transition-state theory on r2SCAN+rVV10 gives bis(ethylcyclopentadienyl)ruthenium adsorbed on a full inhibitor layer of CF3C2H4SH (bound by CF3C2H4SH → C3H4SF3* + ½ H2; 5.6 per nm²) on bare TiN(100) (1.78 nm² cell) (remark: not checked against measurements; with estimated vibrations) an Arrhenius activation energy of molecular desorption at 250 °C of 0.58 eV, a log10 of the prefactor of molecular desorption in s⁻¹ at 250 °C of 18.2, a lg(k_des/s⁻¹), molecular desorption, T = 150 °C of 11.3 and a lg(k_des/s⁻¹), molecular desorption, T = 250 °C of 12.7.